Computed values

r2SCAN fit to orders run on FeTc3O12 (R-3c), transition: Néel finished: mean-field Néel temperature T_N from energy mapping = 20 K, Weiss temperature θ from a fit to spin-configuration energies = -21 K, magnon band width W_mag (fit to spin configurations) = 2 meV, spin-wave velocity vsw from exchange constants fitted to different magnetic orders = 1.5 km/s
r2SCAN+rVV10 fit to orders run on tetragonal Cs2BeMn2Te4 (P4_2/nnm), transition: Néel finished: mean-field Néel temperature T_N from energy mapping = 354 K, Weiss temperature θ from a fit to spin-configuration energies = -418 K, magnon band width W_mag (fit to spin configurations) = 37 meV, spin-wave velocity vsw from exchange constants fitted to different magnetic orders = 16.7 km/s
r2SCAN+U fit to orders, mean field run on orthorhombic Li2CrCl2F2 (Fdd2), transition: Néel finished: mean-field Néel temperature T_N from energy mapping = 39 K
r2SCAN+U fit to orders, mean field run on tetragonal ordered W0.5Mo0.5F3 (P4/mmm), transition: Néel finished: mean-field Néel temperature T_N from energy mapping = 410 K
r2SCAN fit to orders run on monoclinic Na2RuTaO6 (P2_1/c), transition: Néel finished: mean-field Néel temperature T_N from energy mapping = 277 K, Weiss temperature θ from a fit to spin-configuration energies = -741 K, magnon band width W_mag (fit to spin configurations) = 88 meV, spin-wave velocity vsw from exchange constants fitted to different magnetic orders = 51.3 km/s
r2SCAN+U+rVV10 fit to orders run on tetragonal Tl2NiCoCl6 (P4/mmm), transition: Néel finished: mean-field Néel temperature T_N from energy mapping = 417 K, Weiss temperature θ from a fit to spin-configuration energies = -454 K, magnon band width W_mag (fit to spin configurations) = 125 meV, spin-wave velocity vsw from exchange constants fitted to different magnetic orders = 33.7 km/s
r2SCAN+U fit to orders run on hexagonal RbNiF3 (P6_3/mmc), transition: Néel finished: mean-field Néel temperature T_N from energy mapping = 136 K, Weiss temperature θ from a fit to spin-configuration energies = -116 K, magnon band width W_mag (fit to spin configurations) = 38 meV, spin-wave velocity vsw from exchange constants fitted to different magnetic orders = 11.6 km/s; vs experiment: RbNiF3 (6H, P63/mmc): Curie-Weiss temperature -300 K (Curie-Weiss susceptibility fit)
r2SCAN fit to orders run on LiCrS (F-43m), transition: Néel finished: mean-field Néel temperature T_N from energy mapping = 571 K, Weiss temperature θ from a fit to spin-configuration energies = -1783 K, magnon band width W_mag (fit to spin configurations) = 85 meV